Crystal  Symmetry  Case  Method  Result  lab value
ScCO<sub>3</sub>(OH)  #2  element: O  r²SCAN  average screening-induced shift of the oxygen 1s level 3.12 eV  -
Zr<sub>2</sub>P<sub>3</sub>S  #129  -  r²SCAN+rVV10  plasma frequency maximized over polarization directions 4.92 eV; plasma frequency anisotropy (ω<sub>p</sub>,max − ω<sub>p</sub>,min) 4.16 eV  -
TaNb<sub>4</sub>Te<sub>4</sub>  #2  -  r²SCAN  volume per atom 23.0 Å^3/atom  -
Na<sub>2</sub>GeO<sub>3</sub>  #36  -  r²SCAN, of the electrons alone, at long wavelengths  index of refraction 1.604; Δn 0.022  refractive index = 1.59 (orthorhombic, at 589 nm, single value)
BaTlInGa<sub>2</sub>  #119  -  GGA-PBEsol  net spin moment 0.00 μB/atom  -
In<sub>3</sub>AsTe<sub>2</sub>Br<sub>2</sub>  #156  -  r²SCAN  heat of formation -0.62 eV/atom  -
La<sub>3</sub>BS<sub>6</sub>  #36  -  r²SCAN  static k value 14.2  -
Ti<sub>2</sub>Ir<sub>2</sub>ZnSn<sub>2</sub>  #122  -  r²SCAN  calculated Kane parameter E<sub>p</sub> for the transition across the lowest direct bandgap 0.30 eV  -
LaPtSi<sub>3</sub>  #107  -  r²SCAN+rVV10  heat of formation -0.89 eV/atom  -
LiThH<sub>4</sub>  #123  -  phonons alone in PBEsol, at 300 K  300 K mean free path of conduction electrons 5.8 nm  -
Cs<sub>2</sub>KScF<sub>6</sub>  #225  -  r²SCAN  ρ 3.99 g/cm³; signed distance to the hull of all other phases (positive above) -42 meV/atom; cohesive energy 4.75 eV/atom  -
1T-SnSe<sub>2</sub>  #164  -  r²SCAN+rVV10  calculated lowest direct bandgap 1.45 eV  smallest direct gap = 1.62 eV (CdI2 type, single crystal, 300 K, forbidden direct transitions, optical absorption edge)
LuYIr2  No. 225  -  GGA-PBE  ρ 13.74 g/cm³; signed distance to the hull of all other phases (positive above) 8 meV/atom; cohesive energy 6.59 eV/atom; D(E<sub>F</sub>) 0.40 per eV per atom  -
SrCaZr<sub>2</sub>O<sub>6</sub>  #105  -  GGA-PBEsol  static k value 42.6  -
tetragonal BiOI  #129  -  DD-r²SCANH with spin-orbit coupling  energy by which the lowest direct gap exceeds the band gap with the DD-r2SCANH functional 0.07 eV  -
Rb<sub>2</sub>SnAs<sub>2</sub>  #72  -  GGA-PBE  heat of formation -0.42 eV/atom  -